At the HSE06 level, an interstitial Ag atom in 4H-SiC (4H polytype, charge 0, spin 1/2, about Cs symmetry, nucleus: Si with 4 C at 1.87 to 1.90 Å and 1 Si at 2.55 Å, 2.55 Å from the atom with the most spin, mean of 2 alike) (remark: this charge is never the stable one; the isotropic part lacks core polarization) shows a smallest-magnitude principal value of the ²⁹Si hyperfine tensor of -29.6 MHz, a median-magnitude eigenvalue of A(²⁹Si) of -29.8 MHz and a largest-magnitude principal component of A(²⁹Si) of -31.0 MHz.
According to HSE06, S on a lattice site in diamond cubic Si in Fd3̄m (charge +1, spin 1/2, about Td symmetry, nucleus: Si with 4 Si at 2.36 to 2.37 Å, 5.87 Å from the atom with the most spin, mean of 12 alike) (remark: the isotropic part lacks core polarization) has a smallest-magnitude principal value of the ²⁹Si hyperfine tensor of -12.0 MHz, a median-magnitude eigenvalue of A(²⁹Si) of -12.1 MHz and a largest-magnitude principal component of A(²⁹Si) of -13.2 MHz.
At the HSE06 level, Si on N's site next to Ti on Si's site in beta-Si3N4 in P63/m (charge 0, spin 1/2, on the N site with 3 Si at a mean 1.73 Å, about Cs symmetry, nucleus: Si with 3 N at 1.85 to 1.99 Å, part of the defect, 2.64 Å from the atom with the most spin) (remark: the isotropic part lacks core polarization) shows a smallest-magnitude principal value of the ²⁹Si hyperfine tensor of 0.47 MHz, a median-magnitude eigenvalue of A(²⁹Si) of 5.56 MHz and a largest-magnitude principal component of A(²⁹Si) of 6.99 MHz.